First-principles data

Compound & Space group & Case & Functional & Remark & Result \\
\hline
hexagonal Fe$_{6}$TiGe$_{4}$Si$_{2}$ & P6/mmm & - & HSEsol & - & spin polarization near the Fermi level 4.06 % \\
orthorhombic ordered InGaSn$_{0.5}$Ge$_{0.5}$Te$_{3}$ & Amm2 & - & HSE06 & - & DOS within ~0.4 eV of E$_{F}$ 0.335 states/eV per atom \\
tetragonal Al$_{2}$RuIr$_{2}$MnZr$_{2}$ & P-4m2 & - & GGA-PBEsol & - & heat of formation -0.71 eV per atom \\
cubic Cu$_{3}$ZrS$_{4}$ & P-43m & - & GGA-PBEsol & - & DOS within ~0.2 eV of E$_{F}$ 0.963 states/eV per atom \\
monoclinic Ag$_{3}$NiIr$_{2}$ & C2/m & - & r²SCAN & - & heat of formation 0.36 eV per atom \\
trigonal Sc$_{2}$GeS & P3m1 & - & r²SCAN & - & theoretical density 4.116 g/cm³; average nearest-neighbour interatomic distance 2.667 Å; a 3.715 Å; unit-cell parameter c 13.14 Å; average S-site bond length (6 nearest neighbors) 2.664 Å \\
monoclinic C$_{10}$O$_{10}$Mn$_{2}$ & C2/c & with the lattice vectors of C$_{10}$O$_{10}$Tc$_{2}$ & HSE06 & - & computed electronic band gap 3.79 eV \\
triclinic C$_{16}$H$_{15}$ & P-1 & under an applied pressure of 0.5 GPa & DD-RSH-CAM & - & computed minimum vertical band gap 2.272 eV \\
β-O & - & -1% (0001) biaxial strain & SevenNet-0+D3(BJ) (machine-learned potential) & doubtful: it relaxed to a cell whose proportions differ from the given one's by over 8% & E$_{strained}$ − E$_{unstrained}$ 0.340 meV per atom; average in-plane normal stress (+ tensile, − compressive) -0.282 GPa \\
Ti2PtAl3 & R-3m & - & GGA-PBEsol & - & heat of formation -0.66 eV per atom \\
monoclinic C$_{16}$H$_{6}$Cl$_{2}$N$_{4}$ & P2$_{1}$/c & under an applied pressure of 1 GPa & r²SCAN & doubtful: the cell may not be fully relaxed & computed electronic band gap 1.44 eV \\
monoclinic Y$_{2}$SSe$_{2}$ & C2/m & - & GW (G0W0@r²SCAN) & - & computed minimum vertical band gap 3.108 eV \\
monoclinic La$_{4}$SeS$_{4}$ & C2/m & - & r²SCAN & - & volume per atom 29.6 A^3/atom \\
rhombohedral Sc$_{4}$YN$_{5}$ & R-3m & - & r²SCAN & - & direction-averaged hole mass m$_{h}$ (harmonic mean) 0.388 mₑ \\
cubic HgFe$_{4}$Ta & F-43m & - & MACE-MPA-0 (machine-learned potential) & - & bulk modulus B$_{0}$ 208 GPa \\
tetragonal NaSbS$_{2}$ & P4/mmm & - & GGA-PBEsol & - & structural energy difference relative to the C2/m form 88.84 meV per atom \\
trigonal ordered Mg$_{0.5}$Hg$_{0.5}$S & P3m1 & under an applied pressure of 2 GPa & SCAN & - & direction-averaged hole mass m$_{h}$ (harmonic mean) 0.380 mₑ \\
Pd5Ni2Sb & I4/mmm & - & HSE06 & doubtful: it includes the strain energy of another functional's geometry & heat of formation -0.38 eV per atom \\
monoclinic LaCa$_{2}$AsO$_{6}$ & P2$_{1}$/c & - & r²SCAN & - & electron band mass 0.74 mₑ \\
orthorhombic HfTa$_{3}$O$_{8}$ & Cmmm & - & MACE-MPA-0 (machine-learned potential) & - & energy relative to the ordered I4/mmm structure -0.924 meV per atom \\
rhombohedral Ga$_{2}$Hg$_{3}$O$_{6}$ & R-3c & - & r²SCAN & - & electron band mass 0.78 mₑ \\
MnPt3Ni4 & P4/mmm & - & r²SCAN & not the ground state; doubtful & heat of formation -0.16 eV per atom \\
rhombohedral ordered AlAs$_{0.75}$Sb$_{0.25}$ & R3m & - & GGA-PBEsol & - & electron band mass 0.32 mₑ \\
WTiSn2Se8 & C2/m & - & HLE17 & doubtful: the average over energy may be far from the value at the Fermi level itself, and can even change the other way & DOS within ~0.4 eV of E$_{F}$ 0.509 states/eV per atom \\